Relaxed structures from a DFT study of the aqueous cleavage of the Ge-O bond of Ge(GeH3)2(OH)-OGeH3 (a cluster model of germanium's native oxide) by HCl; 3 further explicit waters, its parts already together

They can include metastable forms and fragments. Learned potentials proposed many of the starting structures.

The reactants' complex (1 Cl, 4 Ge, 17 H and 5 O atoms, singlet), relaxed in B3LYP-D4 in a continuum of water:
27
pbc="F F F"
O -1.571 0.596 -0.683
Ge 0.16 1.173 -0.814
Ge 0.783 0.735 -3.14
Ge 0.412 3.38 0.21
O 1.049 0.041 0.339
Ge 2.032 -1.456 -0.055
Cl -2.613 1.565 2.097
O -1.263 -2.522 2.05
O -1.68 -2.134 -0.581
O -0.265 -0.234 2.494
H -1.989 0.917 0.154
H 0.041 -0.515 -3.645
H 2.304 0.519 -3.229
H 0.379 1.961 -3.976
H -0.841 4.231 -0.062
H 1.642 4.064 -0.418
H 0.631 3.221 1.723
H 3.477 -0.987 -0.279
H 1.877 -2.343 1.186
H 1.419 -2.077 -1.319
H -0.614 -3.232 2.175
H -0.661 -1.189 2.376
H -1.412 -2.462 1.064
H -0.906 -2.429 -1.085
H -1.655 -1.144 -0.645
H -1.05 0.405 2.418
H 0.315 -0.084 1.644

The products' complex (1 Cl, 4 Ge, 17 H and 5 O atoms, singlet), relaxed in B3LYP-D4 in a continuum of water:
27
pbc="F F F"
O 1.127 1.53 -0.736
Ge 1.393 0.946 0.96
Ge -0.221 2.126 2.373
Ge 1.853 -1.461 1.036
O -1.965 -0.738 -0.87
Ge -2.356 -1.22 0.841
Cl 3.386 1.87 1.506
O -0.189 -2.014 -2.438
O -1.501 1.925 -1.291
O 1.935 -0.315 -2.528
H 1.46 0.879 -1.414
H -1.618 2.059 1.737
H -0.233 1.453 3.756
H 0.24 3.59 2.501
H 0.779 -2.242 0.268
H 1.861 -1.882 2.516
H 3.241 -1.698 0.415
H -3.658 -0.505 1.245
H -2.526 -2.742 0.751
H -1.193 -0.824 1.763
H -1.853 0.24 -0.986
H 0.109 -2.793 -1.943
H -0.843 -1.568 -1.835
H -1.86 2.444 -0.556
H -0.53 1.856 -1.096
H 1.169 -0.948 -2.541
H 1.995 0.032 -3.431

An intermediate (1 Cl, 4 Ge, 17 H and 5 O atoms, singlet), relaxed in B3LYP-D4 in a continuum of water:
27
pbc="F F F"
O 0.519 -1.549 0.874
Ge 0.761 -0.853 -0.813
Ge -1.242 -0.449 -2.156
Ge 3.08 -0.77 -1.581
O 0.812 0.981 0.124
Ge 1.798 1.359 1.654
Cl 0.675 -3.315 -1.6
O -1.312 2.499 0.197
O -3.227 0.715 0.876
O -1.594 -0.813 2.402
H 0.534 -2.518 0.802
H -1.568 1.051 -2.262
H -2.42 -1.198 -1.507
H -0.975 -1.014 -3.561
H 3.676 0.638 -1.383
H 3.904 -1.801 -0.79
H 3.095 -1.13 -3.077
H 2.152 2.845 1.525
H 0.889 1.055 2.848
H 3.002 0.425 1.533
H -0.032 1.542 0.093
H -2.065 1.885 0.412
H -1.514 2.846 -0.686
H -3.46 0.199 0.089
H -2.671 0.101 1.425
H -0.824 -1.094 1.842
H -1.99 -1.638 2.719

The reactants' complex (1 Cl, 4 Ge, 17 H and 5 O atoms, singlet), relaxed in B3LYP-D4 in a continuum of water:
27
pbc="F F F"
O 1.102 0.574 -0.068
Ge -0.344 -0.475 0.23
Ge -2.226 0.778 1.169
Ge 0.449 -2.684 0.919
O -0.842 -0.719 -1.625
Ge -2.093 -1.9 -2.387
Cl 1.647 2.683 3.645
O 1.206 0.258 -2.838
O 2.926 0.24 2.074
O 0.658 3.092 0.743
H -0.108 -0.368 -2.245
H -1.813 1.304 2.551
H -3.419 -0.183 1.288
H -2.551 1.935 0.211
H 0.609 -2.694 2.447
H -0.599 -3.717 0.478
H 1.796 -2.944 0.225
H -3.031 -2.153 -1.209
H -1.274 -3.114 -2.826
H -2.692 -1.085 -3.534
H 2.57 0.977 2.62
H 1.035 1.058 -3.359
H 1.478 0.577 -1.948
H 0.923 1.529 0.161
H 2.366 0.269 1.271
H 1.252 3.736 0.326
H 0.974 3.025 1.682

A reactant or product on its own (1 Cl, 3 Ge, 7 H and 1 O atoms, singlet), relaxed in B3LYP-D4 in a continuum of water:
12
pbc="F F F"
O -2.039 -0.631 -0.332
Ge -0.378 -0.238 0.299
Cl -0.361 -1.162 2.359
Ge 1.339 -1.461 -0.947
Ge -0.378 2.179 0.66
H -2.097 -1.542 -0.664
H 0.984 -2.958 -0.912
H 1.362 -0.946 -2.396
H 2.696 -1.216 -0.268
H -1.592 2.541 1.532
H 0.929 2.554 1.375
H -0.464 2.882 -0.705
